r2SCAN gives MgNi (P6₃/mmc) a CIELAB lightness L* of 81, a CIELAB a* of 3, a CIE b* of 16 and a CIELAB chroma of 16.
r2SCAN gives Ca2EuV2O8 (R-3m) an energy offset ΔE to the next same-spin valence band of 0.00 eV.